AgCd3CsTe4 (space group C222) | r²SCAN+rVV10 | calculated bandgap 1.5 eV